According to r2SCAN, of the electrons alone, at long wavelengths, baddeleyite titania has a birefringence of 0.161 and a refractive index of 2.630. Measurements on TiO2 (phase not stated) find a refractive index of 2.58. Measurements on TiO2 (rutile, P42/mnm) find a size of the birefringence of 0.287 (visible). At the PBEsol, for the best-conducting or the mean polarisation level, AlIn3Ba (#107) (wavelength: 250, thickness: 10) shows an energy of the lowest plasmon for the best-conducting or the mean polarisation of 10.53 eV. At the r2SCAN+rVV10 level, SnIn2MgAs4 (#121) shows a lowest optical vibration at Γ of 58 cm⁻¹ and a highest vibration at Γ, with the longitudinal shift of 304 cm⁻¹. According to DFT-r2SCAN, Rh2Ba (#227) has a share of sunlight that a flat surface absorbs of 40 %, a plasmonic quality −ε1/ε2 at 633 nm of 0.16, a reflectance at 633 nm of 59 %, a transmittance of daylight through a film 10 nm thick of 27 %, a contrast of the reflectance between polarisations at 633 nm of 0 points and a mean ε2 of the transitions between bands from 800 to 2500 nm of 41.6. According to DFT-HSE06, PbP2N4 (#8) has a calculated band gap of 3.52 eV. According to r2SCAN+rVV10, Ga2Sb2Te5 (P-3m1) has a volume of 31.9 Å³/atom. According to r2SCAN+rVV10, Sn4Se3Cl2 (P-3m1) has a mean mass of the heavier carrier of 0.43 mₑ. According to r2SCAN+rVV10, RbBrCl4 (#12) has a calculated Kane energy of the transition across the least direct gap of 0.00 eV.